DFT results

[r²SCAN] Sr2CaAlO4F in Fmmm, orthorhombic, (111) surface plane (remark: may be polar): surface energy σ = 1.6 J/m2
[r²SCAN] Ni3(BO3)2 in Pnnm, (011) surface: surface energy σ = 0.9 J/m2
[r²SCAN] Dy2Ir2Sn in P4/mbm, tetragonal, (110) surface plane (remark: perhaps lowered by a distortion): surface energy σ = 1.3 J/m2
[r²SCAN+rVV10] alpha-Ta2C in P-3m1, trigonal, (01-11) surface plane: surface energy σ = 3.0 J/m2